First-principles data

1. vulcanite CuTe (Pmmn): r²SCAN cohesive energy E_coh 3.16 eV atom⁻¹ [lab value: cohesive energy = 3 eV per atom (heats of formation)]
2. CaFe4Sb12 skutterudite: r2SCAN+rVV10 cohesive energy E_coh 3.36 eV atom⁻¹
3. Ba6BiB3S12 (P21/c): r²SCAN cohesive energy E_coh 4.76 eV atom⁻¹
4. kagome-staircase Ni3V2O8: r²SCAN cohesive energy E_coh 5.49 eV atom⁻¹
5. SnP2S6 (R3): r²SCAN cohesive energy E_coh 3.45 eV atom⁻¹
6. Pd3Si (Pnma): r²SCAN cohesive energy E_coh 4.85 eV atom⁻¹
7. orthorhombic BeSiN2 (Pna21): r²SCAN cohesive energy E_coh 5.91 eV atom⁻¹
8. Ba2YCu4O8 (Cmmm): r²SCAN cohesive energy E_coh 5.00 eV atom⁻¹
9. covellite CuS, structure from r2SCAN relaxation: RPA cohesive energy E_coh 3.25 eV atom⁻¹ [lab value: cohesive energy = 668 kJ/mol (heats of formation)]
10. FeB-type YNi: r²SCAN cohesive energy E_coh 4.76 eV atom⁻¹
11. Fe3P (I-4): r2SCAN+rVV10 cohesive energy E_coh 4.86 eV atom⁻¹
12. K2CuNbS4 (Fddd): r2SCAN+rVV10 cohesive energy E_coh 4.36 eV atom⁻¹
13. LuAg2 (I4/mmm): r²SCAN cohesive energy E_coh 3.65 eV atom⁻¹
14. TlCl (Pm-3m): r²SCAN cohesive energy E_coh 2.87 eV atom⁻¹ [lab value: cohesive energy = 121.7 kcal/mol]
15. trigonal Cs3Sb2Cl9 (P321): r²SCAN cohesive energy E_coh 2.99 eV atom⁻¹
16. CdCl2 (R-3m): r²SCAN cohesive energy E_coh 2.60 eV atom⁻¹ [lab value: cohesive energy = 2.57 eV per atom (heats of formation)]
17. MgBr2 (P-3m1), cell and ions relaxed in r2SCAN+rVV10: RPA cohesive energy E_coh 3.02 eV atom⁻¹ [lab value: cohesive energy = 222.9 kcal/mol]
18. RbCaF3 (Pm-3m): r²SCAN cohesive energy E_coh 4.80 eV atom⁻¹
19. La3Si2 (P4/mbm): r2SCAN+rVV10 cohesive energy E_coh 5.18 eV atom⁻¹
20. L12 PtCu3: r²SCAN cohesive energy E_coh 4.50 eV atom⁻¹
21. AlBr3 (P21/c), on the r2SCAN+rVV10 structure: RPA cohesive energy E_coh 3.00 eV atom⁻¹ [lab value: cohesive energy = 262 kcal/mol (298 K)]
22. CsIO3 (R3m): r2SCAN+rVV10 cohesive energy E_coh 3.25 eV atom⁻¹
23. Tl2Hg3S4 (C2/c): r²SCAN cohesive energy E_coh 2.24 eV atom⁻¹
24. CaWO4 (I41/a), structure from r2SCAN relaxation: AFQMC cohesive energy E_coh 6.42 eV atom⁻¹